Computed values

- Hf2Zr2O (hafnium zirconium oxide) in #164: mBEEF near-Fermi-level density of states (DOS, window half-width ≈ 0.2 eV) 0.703 states/eV per atom
- CdRh2Zn intermetallic in #225: LDA near-Fermi-level density of states (DOS, window half-width ≈ 0.2 eV) 0.864 states/eV per atom
- WPt intermetallic in #51, on the lattice of TaPt: optB88-vdW near-Fermi-level density of states (DOS, window half-width ≈ 0.2 eV) 0.745 states/eV per atom, average Fermi velocity 3.679 10⁵ m/s
- Zr3RhIn3Ge2 (zirconium rhodium indium germanide) in #189: r2SCAN+SOC near-Fermi-level density of states (DOS, window half-width ≈ 0.2 eV) 0.792 states/eV per atom
- TaPd2 intermetallic in #71, -1.5% uniaxial strain along [001]: HSE06 near-Fermi-level density of states (DOS, window half-width ≈ 0.2 eV) 0.455 states/eV per atom, average Fermi velocity 6.168 10⁵ m/s, energy relative to the unstrained structure 3.011 meV per atom, applied uniaxial stress (σ > 0 for tension) -4.040 GPa
- Ni2Co3Pd in P-6m2: vdW-DF-C09 near-Fermi-level density of states (DOS, window half-width ≈ 0.2 eV) 1.079 states/eV per atom, spin polarization near the Fermi level -70.05 %, maximum site-projected spin moment 1.753 μ_B
- Nb3WB4 (niobium tungsten boride) in #8: HSE06 near-Fermi-level density of states (DOS, window half-width ≈ 0.2 eV) 0.215 states/eV per atom, Hill shear modulus 230.0 GPa, VRH Young's modulus 552.0 GPa, Poisson's ratio (Voigt–Reuss–Hill average) 0.200, longitudinal wave speed c_L in a polycrystal 8.002 km/s, speed of sound (shear waves, polycrystal) 4.901 km/s
- Pt2Al3 in P-3m1: PBEsol near-Fermi-level density of states (DOS, window half-width ≈ 0.2 eV) 0.173 states/eV per atom
- In3AlBi4 intermetallic in #6: optB88-vdW near-Fermi-level density of states (DOS, window half-width ≈ 0.2 eV) 0.057 states/eV per atom
- Ti3Ir intermetallic in #71: PBEsol near-Fermi-level density of states (DOS, window half-width ≈ 0.2 eV) 1.042 states/eV per atom, average Fermi velocity 2.797 10⁵ m/s, Hill shear modulus 82.38 GPa, VRH Young's modulus 213.5 GPa, Poisson's ratio (Voigt–Reuss–Hill average) 0.296, longitudinal wave speed c_L in a polycrystal 5.558 km/s
- WNiGa in P-62m: HSE06 near-Fermi-level density of states (DOS, window half-width ≈ 0.2 eV) 0.666 states/eV per atom
- MgZrNi4 intermetallic in #216: PBEsol+SOC near-Fermi-level density of states (DOS, window half-width ≈ 0.2 eV) 0.608 states/eV per atom